C on O's site with added F near the interface of amorphous Al2O3 on amorphous InGaZnO4, 6.3 Å into the amorphous InGaZnO4 from interface 2 by TASK (remark: one site in one model; a metastable level in HSE06; the glass itself may hold the carrier; includes a wider rearrangement of the stack; its depth differs with its charge; the same calculation in HSE06 missed its lab check) → Et − Ev (+5/+4), a-InGaZnO4 1.92 eV
O vacancy with added S near the amorphous SiO2/amorphous InGaZnO4 interface, 6.4 Å from interface 1 on the amorphous InGaZnO4 side by r2SCAN (remark: one site in one model; one charge is only metastable; the glass itself may hold the carrier; includes a wider rearrangement of the stack; the same calculation in HSE06 missed its lab check) → Et − Ev (+2/+1), a-InGaZnO4 1.78 eV
a Ga vacancy with added H near the interface of amorphous HfO2 on amorphous InGaZnO4, 1.0 Å into the amorphous InGaZnO4 from interface 1 by r2SCAN (remark: one site in one model; the glass itself may hold the carrier; includes a wider rearrangement of the stack; an unsure charge correction; a broken-symmetry spin state; its depth differs with its charge; the same calculation in HSE06 missed its lab check) → Et − Ev (+4/+1), a-InGaZnO4 0.42 eV